With HSE06 on r²SCAN+rVV10 geometries, we obtain for the RP-type layered perovskite Ba5Sn4O13 (vanishing stress tensor) (remark: not checked against measurements) an energy relative to 4 perovskite BaSnO3 + 1 rock-salt BaO of -458.6 meV per formula unit.